Simulation summary

crystal; symmetry; experiment; functional; result
Na2CdIn; Pmma; -; r²SCAN; "mass per unit volume 4.72 g/cc; energy above the convex hull of competing phases 0 meV per atom; cohesive energy Ec 1.60 eV per atom; density of states at the Fermi level 0.33 per eV per atom"
columbite-type ZnV2O6; -; ZnV2O6 (C2): density 4350 kg/m³, or 4.35 g/cm³; r²SCAN+U; "mass per unit volume 4.84 g/cc; energy above the convex hull of competing phases 9 meV per atom"
BiPd2Te2; P63/mmc; -; rev-vdW-DF2; "mass per unit volume 9.32 g/cc; energy above the convex hull of competing phases 17 meV per atom; density of states at the Fermi level 0.55 per eV per atom"
ScCo3C; Pm-3m; -; r²SCAN; "mass per unit volume 6.90 g/cc; energy above the convex hull of competing phases 84 meV per atom; cohesive energy Ec 5.34 eV per atom; density of states at the Fermi level 0.45 per eV per atom"
CdSb2; I4122; -; r²SCAN+rVV10; "mass per unit volume 6.27 g/cc; energy above the convex hull of competing phases 20 meV per atom; cohesive energy Ec 2.34 eV per atom"
Ca2LaSi4; Immm; -; r²SCAN; "mass per unit volume 3.47 g/cc; energy above the convex hull of competing phases 3 meV per atom; cohesive energy Ec 4.47 eV per atom; density of states at the Fermi level 0.41 per eV per atom"
Pb2Te3; C2/c; -; r²SCAN+rVV10; "mass per unit volume 7.78 g/cc; energy above the convex hull of competing phases 78 meV per atom; cohesive energy Ec 3.06 eV per atom"
Sc5N4; I4/m; -; r²SCAN; "mass per unit volume 4.04 g/cc; energy above the convex hull of competing phases 14 meV per atom; cohesive energy Ec 6.31 eV per atom; density of states at the Fermi level 0.22 per eV per atom"
Pd6Ag3Sn; C2/m; -; r²SCAN; "mass per unit volume 11.22 g/cc; energy above the convex hull of competing phases 2 meV per atom; cohesive energy Ec 3.89 eV per atom; density of states at the Fermi level 0.37 per eV per atom"
tau-boride Nb2Co21B6; -; -; revTPSS; "mass per unit volume 8.86 g/cc; density of states at the Fermi level 0.80 per eV per atom"
La8Ir4Pd; I4/mcm; -; r²SCAN; "mass per unit volume 9.38 g/cc; energy above the convex hull of competing phases 53 meV per atom; cohesive energy Ec 5.61 eV per atom; density of states at the Fermi level 0.91 per eV per atom"
GaV3O9; C2/c; -; r²SCAN+U; "mass per unit volume 3.12 g/cc; energy above the convex hull of competing phases 5 meV per atom"